First-principles data

HSE06 on r2SCAN geometries predicts that a Ga atom (neighbours O at 1.89, 1.92 and 1.97 Å; H at 1.55 Å; nearest metal Ga at 3.12 Å; 1.55 Å from the defect) at interstitial H (charge -1; as H on metal; nearest metals Ga at 1.6 Å, Ga at 2.4 Å, Ga at 2.6 Å, Ga at 2.9 Å and Ga at 2.9 Å) in amorphous Ga₂O₃ (a-Ga₂O₃) (remark: such values missed their lab check; a learned potential made the glass; the structure isn't a minimum in HSE06; usually not the lowest form at this charge; the sign means little, as η is near 1) has a ⁷¹Ga QCC (C_Q) of 17.5 MHz and a quadrupolar asymmetry of 0.92. LAK on r2SCAN geometries predicts that a Ga atom (bonded to 5 O at 1.84 to 2.25 Å) in amorphous In-Ga-O with In:Ga = 1:5 (melt-quench model no. 2, without defects) (remark: such values missed their lab check; a learned potential made the glass) has a ⁷¹Ga QCC (C_Q) of -19.3 MHz. r2SCAN meta-GGA predicts that a Ga atom (bonded to 4 O; 3.03 Å from the defect) at an O vacancy holding one H (charge +1; as H on metal; the missing O was bonded to 4 Ga; nearest metals Ga at 1.8 Å, Ga at 2.0 Å, Ga at 2.2 Å, Ga at 2.2 Å and Ga at 3.3 Å) in amorphous In-Ga oxide (In:Ga = 1:2) (remark: such values missed their lab check; a learned potential made the glass) has a ⁷¹Ga QCC (C_Q) of 9.6 MHz and a quadrupolar asymmetry of 0.36. r2SCAN meta-GGA gives a Ga atom (bonded to 4 O; 3.49 Å from the defect) at interstitial H (charge -1; as H on metal; nearest metals Ga at 1.5 Å, In at 3.0 Å, Ga at 3.2 Å, Ga at 3.4 Å and Ga at 3.5 Å) in low-density amorphous InGaZnO₄ (4.75 g/cm³) (remark: such values missed their lab check; a learned potential made the glass; usually not the lowest form at this charge) a ⁷¹Ga QCC (C_Q) of 8.2 MHz and a quadrupolar asymmetry of 0.42. r2SCAN meta-GGA gives a Ga atom (bonded to 4 O; 2.25 Å from the defect) at interstitial H (charge -1; as H on metal; nearest metals Ga at 1.6 Å, Ga at 2.3 Å, Zn at 2.6 Å, Zn at 3.1 Å and Zn at 3.3 Å) in a-In–Ga–Zn–O with cation ratio In:Ga:Zn = 1:3:6 (remark: such values missed their lab check; a learned potential made the glass; usually not the lowest form at this charge) a ⁷¹Ga QCC (C_Q) of -21.3 MHz and a quadrupolar asymmetry of 0.55. r2SCAN meta-GGA gives a Ga atom (bonded to 4 O at 1.82 to 2.01 Å) in a-In–Ga–Zn–O with cation ratio In:Ga:Zn = 3:2:1 (melt-quench model no. 1, without defects) (remark: such values missed their lab check; a learned potential made the glass; the sign means little, as η is near 1) a ⁷¹Ga QCC (C_Q) of 23.2 MHz and a quadrupolar asymmetry of 0.97. LAK on r2SCAN geometries gives a Ga atom (bonded to 4 O and 1 H; to 5 O without the defect; 1.98 Å from the defect) at an O vacancy holding one H (charge -1; as H on metal; the missing O was bonded to 3 Ga; nearest metals Ga at 1.4 Å, Zn at 2.0 Å, Ga at 2.3 Å, Zn at 3.0 Å and Ga at 3.2 Å) in a-In–Ga–Zn–O with cation ratio In:Ga:Zn = 1:2:1 (remark: such values missed their lab check; a learned potential made the glass; metals trap two of the electrons, and in HSE06 such forms are almost never as stable as charge +1) a ⁷¹Ga QCC (C_Q) of -20.7 MHz. r2SCAN meta-GGA gives a Ga atom (bonded to 5 O; 2.99 Å from the defect) at interstitial H (charge -1; as H on metal; nearest metals Ga at 1.6 Å, In at 2.2 Å, Ga at 3.0 Å, Zn at 3.0 Å and Ga at 3.3 Å) in a-In–Ga–Zn–O with cation ratio In:Ga:Zn = 2:3:1 (remark: such values missed their lab check; a learned potential made the glass; usually not the lowest form at this charge; includes a lasting rearrangement of the glass) a ⁷¹Ga QCC (C_Q) of 11.3 MHz and a quadrupolar asymmetry of 0.51.